When La2FeC (Immm) is calculated with r²SCAN+rVV10, the 2p orbital population per C atom (occupied states) is 3.3 and the band center ε_2p − EF of occupied C states is -3.01 eV. We ran DFT-r2SCAN on Ta2Sn (I4/mmm) and found that its 5d orbital population per Ta atom (occupied states) is 4.1, its band center ε_5d − EF of occupied Ta states is -2.25 eV, its 5s orbital population per Sn atom (occupied states) is 1.3, its band center ε_5s − EF of occupied Sn states is -8.65 eV, its 5p orbital population per Sn atom (occupied states) is 2.8 and its band center ε_5p − EF of occupied Sn states is -3.85 eV. We ran DFT-r2SCAN on NbCuZn (I4mm) and found that its 4d orbital population per Nb atom (occupied states) is 4.6, its band center ε_4d − EF of occupied Nb states is -1.95 eV, its 3d orbital population per Cu atom (occupied states) is 9.7, its band center ε_3d − EF of occupied Cu states is -3.24 eV, its 3d orbital population per Zn atom (occupied states) is 9.9 and its band center ε_3d − EF of occupied Zn states is -7.34 eV. When GeAs (R3m) is calculated with r²SCAN+rVV10, the 4s orbital population per Ge atom (occupied states) is 1.3, the band center ε_4s − EF of occupied Ge states is -9.87 eV, the 4p orbital population per Ge atom (occupied states) is 2.5, the 4s orbital population per As atom (occupied states) is 1.7, the band center ε_4s − EF of occupied As states is -11.17 eV and the 4p orbital population per As atom (occupied states) is 3.4. When CaCuGa4 (Cmcm) is calculated with DFT-r2SCAN, the 3d orbital population per Cu atom (occupied states) is 9.7, the band center ε_3d − EF of occupied Cu states is -3.99 eV, the 4s orbital population per Ga atom (occupied states) is 1.2, the band center ε_4s − EF of occupied Ga states is -6.20 eV, the 4p orbital population per Ga atom (occupied states) is 2.3 and the band center ε_4p − EF of occupied Ga states is -3.53 eV. We ran DFT-r2SCAN on Ru2ZnSn (Fm-3m) and found that its 5p orbital population per Sn atom (occupied states) is 2.7 and its band center ε_5p − EF of occupied Sn states is -3.98 eV. We ran DFT-r2SCAN on LaCu11Al (C2/m) and found that its 3p orbital population per Al atom (occupied states) is 2.9 and its band center ε_3p − EF of occupied Al states is -3.59 eV. When Sr3AuAl3Si2 (P-62m) is calculated with DFT-r2SCAN, the 5d orbital population per Au atom (occupied states) is 9.6, the band center ε_5d − EF of occupied Au states is -5.28 eV, the 3p orbital population per Al atom (occupied states) is 2.4, the band center ε_3p − EF of occupied Al states is -3.02 eV, the 3p orbital population per Si atom (occupied states) is 3.6 and the band center ε_3p − EF of occupied Si states is -2.04 eV. When langasite-type Pb3Mn3(TeO6)(PO4)2 is calculated with r²SCAN+U, the 3p orbital population per P atom (occupied states) is 1.1, the centroid of the occupied P 3p PDOS (E_VBM = 0) is -6.05 eV, the 5s orbital population per Te atom (occupied states) is 0.7, the centroid of the occupied Te 5s PDOS (E_VBM = 0) is -10.46 eV, the 5p orbital population per Te atom (occupied states) is 1.2 and the centroid of the occupied Te 5p PDOS (E_VBM = 0) is -6.38 eV. We ran r²SCAN+U on YUF6 (Fm-3m) and found that its 2p orbital population per F atom (occupied states) is 5.5 and its centroid of the occupied F 2p PDOS (E_VBM = 0) is -6.79 eV. We ran r²SCAN+rVV10 on LaGaP (C2/m) and found that its 3p orbital population per P atom (occupied states) is 3.7 and its band center ε_3p − EF of occupied P states is -2.81 eV. We ran DFT-r2SCAN on Nb5GaP2 (I4/mcm) and found that its 4d orbital population per Nb atom (occupied states) is 4.3, its band center ε_4d − EF of occupied Nb states is -2.76 eV, its 4s orbital population per Ga atom (occupied states) is 1.1, its band center ε_4s − EF of occupied Ga states is -7.38 eV, its 4p orbital population per Ga atom (occupied states) is 2.4 and its band center ε_4p − EF of occupied Ga states is -2.77 eV. When Ca3CoIn3Sn2 (P-62m) is calculated with DFT-r2SCAN, the 3d orbital population per Co atom (occupied states) is 7.9, the band center ε_3d − EF of occupied Co states is -1.42 eV, the 5s orbital population per In atom (occupied states) is 1.3, the band center ε_5s − EF of occupied In states is -5.42 eV, the 5p orbital population per In atom (occupied states) is 2.3 and the band center ε_5p − EF of occupied In states is -2.64 eV. When Hf2ZrTaN (P4/mmm) is calculated with DFT-r2SCAN, the 2p orbital population per N atom (occupied states) is 4.1 and the band center ε_2p − EF of occupied N states is -4.93 eV. When C9H5CrFO3 (P2_1/c) is calculated with r²SCAN+rVV10, the 3d orbital population per Cr atom (occupied states) is 5.3, the centroid of the occupied Cr 3d PDOS (E_VBM = 0) is -1.32 eV, the 1s orbital population per H atom (occupied states) is 0.7, the centroid of the occupied H 1s PDOS (E_VBM = 0) is -6.83 eV, the 2p orbital population per C atom (occupied states) is 2.6 and the centroid of the occupied C 2p PDOS (E_VBM = 0) is -5.75 eV. When Cu6NbVSe8 (P-42m) is calculated with DFT-r2SCAN, the 4p orbital population per Se atom (occupied states) is 4.6 and the centroid of the occupied Se 4p PDOS (E_VBM = 0) is -3.39 eV.